First-principles data

A (110)-oriented surface of SrGaSb in Pnma (8.3 Å thick film) was studied in PBEsol, where its density of states N(E) averaged over approximately E_F ± 0.2 eV equals 0.213 states/eV per atom.
A (100)-oriented surface of Ca3Mg2In3 in Immm (11.7 Å thick film) was studied in HSE06, where its density of states N(E) averaged over approximately E_F ± 0.2 eV equals 0.516 states/eV per atom.
Within HSE12s, the (11-20) surface of MgLaNi2Ga2 in P-3m1 (4.2 Å film) is found to have a density of states N(E) averaged over approximately E_F ± 0.2 eV of 0.581 states/eV per atom.
A (110)-oriented surface of Ir2Ni5Ga in Fmmm (8.3 Å thick film) was studied in PBEsol, where its density of states N(E) averaged over approximately E_F ± 0.2 eV equals 1.590 states/eV per atom.